Within GGA-PBEsol, BiSbS<sub>3</sub> [Pnma, #62] is found to have a volume per atom of 24 Å3/atom.
TaNb<sub>2</sub>VO<sub>10</sub> [Pm, #6] (external pressure of 8 GPa) was studied in PET-MAD-S 1.6 (machine-learned potential), where its volume per atom equals 13 Å3/atom.
E-phase TiNiSi (biaxial ε<sub>∥</sub> = -1%, (001) plane) was studied in CHGNet 0.3.0 (machine-learned potential), where its total energy per atom referenced to zero strain equals 1.104 meV per atom and its mean biaxial stress (tension positive) equals -1.252 GPa.
Within GGA-PBE, LuScSi<sub>2</sub>O<sub>7</sub> [C2, #5] (biaxial ε<sub>∥</sub> = +0.8%, (010) plane) is found to have an electron effective mass m* of 2.47 m_e.
Zr<sub>2</sub>NbGe<sub>6</sub> [C222, #21] was studied in LDA, where its DOS near E<sub>F</sub> (about ±0.2 eV) equals 0.298 states/eV per atom.
Sc2Pb2CP2 [P-6m2] was studied in GGA-PBE, where its volume per atom equals 23 Å3/atom.
Within LDA, ordered MoS<sub>0.5</sub>Se<sub>0.75</sub>Te<sub>0.75</sub> [Pm, #6] (uniaxial ε_[100] = +1.5%, ε<sub>⊥</sub> = 0) is found to have a DOS near E<sub>F</sub> (about ±0.4 eV) of 0.391 states/eV per atom.
Within MACE-MPA-0 (machine-learned potential), CdMnTe2 [P-3m1] (-2% uniaxial strain along [0001]) is found to have a volume per atom of 27 Å3/atom.
Within TPSS, Rb12IClBr10 [C2/m] (at 4.5 GPa) is found to have a theoretical energy band gap of 4.6 eV.
hexagonal indium nitride (biaxial ε<sub>∥</sub> = +3%, (0001) plane) was studied in r²SCAN, where its softest optical mode frequency at q = 0 (negative if unstable) equals 93.19 cm^-1.
HfZrVN3 [P3m1] was studied in LDA (remark: doubtful: it includes the strain energy of another functional's geometry), where its formation energy per atom equals -1.8 eV per atom.
cubic lead zirconate was studied in GGA-PBEsol, where its bulk modulus K equals 173 GPa. In experiments on PbZrO3 (orthorhombic perovskite, Pbam), the bulk modulus is 154 GPa.
Within GGA-PBEsol, ordered Ge<sub>0.5</sub>Si<sub>0.5</sub>O<sub>2</sub> [Cmmm, #65] (biaxial ε<sub>∥</sub> = +2%, (001) plane) is found to have a total energy per atom referenced to zero strain of 8.390 meV per atom and a mean biaxial stress (tension positive) of 7.809 GPa.
Within PET-OMAD-S (machine-learned potential), Cu2ZnPbS4 [Pmn21] is found to have a bulk modulus K of 68 GPa.
Mg<sub>5</sub>ZnS<sub>5</sub>Se [P2, #3] was studied in LDA, where its directionally averaged hole effective mass (harmonic mean) equals 0.524 m_e.
CuBiS2 [Pnma] (+3.6% biaxial strain in the (001) plane) was studied in PBEsol+U, where its electron effective mass m* equals 0.36 m_e.